DFT results

HSE06@PBE run on ordered Ge0.5Si2.5N4 (R-3m, no. 166), biaxially strained by -3% in the (0001) plane finished: calculated smallest valence-to-conduction band gap at the same k-point = 4.024 eV
PBEsol run on SnS2 (Fd-3m, no. 227) finished: calculated smallest valence-to-conduction band gap at the same k-point = 1.166 eV [experiment: SnS2 (CdI2 type, P-3m1): smallest direct gap = 2.88 eV (single crystal, forbidden direct transitions, optical absorption)]
GW (G₀W₀@PBE) run on Al3PAs2 (I-4m2, no. 119) finished: calculated smallest valence-to-conduction band gap at the same k-point = 2.508 eV
HSE06 run on ordered Ge0.5Sn0.5O2 (F-43m, no. 216) finished: calculated smallest valence-to-conduction band gap at the same k-point = 3.896 eV
PBE run on Mg2SiO4 (P-3m1), +1.5% biaxial strain in the (10-10) plane finished: calculated smallest valence-to-conduction band gap at the same k-point = 4.629 eV [experiment: unstrained Mg2SiO4 (forsterite, Pnma): band gap = 8.7 eV (300 K, normal-incidence specular reflectance)]
PBE0 run on InGa3TeSe3 (P3m1, no. 156), biaxially strained by -0.75% in the (0001) plane finished: calculated smallest valence-to-conduction band gap at the same k-point = 1.957 eV
LDA run on YScAlN3 (Imm2, no. 44), uniaxial [001] strain of +3.6% finished: calculated smallest valence-to-conduction band gap at the same k-point = 0.772 eV
HSE06 run on TiSnS4 (P3m1, no. 156), at 1.5 GPa finished: calculated smallest valence-to-conduction band gap at the same k-point = 1.285 eV
PBEsol run on K5CuSb2 (R-3m, no. 166), biaxially strained by +2.4% in the (0001) plane finished: calculated smallest valence-to-conduction band gap at the same k-point = 0.851 eV
r²SCAN run on CuTe2I (P21/c, no. 14), under +2.25% shear between [001] and [010] finished: calculated smallest valence-to-conduction band gap at the same k-point = 1.004 eV [experiment: unstrained CuTe2I (P21/c): optical gap = 1.2 eV (single crystal, 298 K, spectral reflectance)]
GW (G₀W₀@PBE) run on zinc-blende GaP (F-43m) finished: calculated smallest valence-to-conduction band gap at the same k-point = 2.453 eV [experiment: smallest direct gap = 2.77 eV (298 K, spectroscopic ellipsometry)]
HSE03 run on ZrSn2S6, sheet, on the lattice of TiSn2S6 finished: calculated smallest valence-to-conduction band gap at the same k-point = 2.081 eV